DFT results

MnPd₂ (013) surface in Pnma / r2SCAN / workfunction 4.63 eV
TiRu₄Ga₅ (01-12) surface in P-3m1 / r2SCAN / workfunction 4.53 eV
LaOsIrB₂ (110) surface in Fdd2 / r2SCAN / workfunction 4.21 eV
Ti₅Ta₂Si₂N₁₀ (0001) surface in P-3m1 / r2SCAN / workfunction 5.22 eV
Mo₉Zn₇Al₂₀ (62-1) surface in C2/m / r2SCAN / workfunction 4.43 eV
ScWOs (121) surface in Imma / r2SCAN / workfunction 4.02 eV
Fe2As in P-62m, (10-11) surface / r2SCAN / workfunction 4.45 eV
Ta14Nb8HgBi4 in P4/mmm, (001) surface / r2SCAN / workfunction 4.29 eV
Co₅Pt₄Ga₃ (100) surface in C2/m / r2SCAN / workfunction 4.86 eV
TaZnGa₂ (111) surface in Cmmm / r2SCAN / workfunction 4.52 eV
MgHfZr4N6 in P-3m1, (10-14) surface / r2SCAN / workfunction 2.20 eV
WFeIr₂ (221) surface in Cmcm / r2SCAN / workfunction 5.08 eV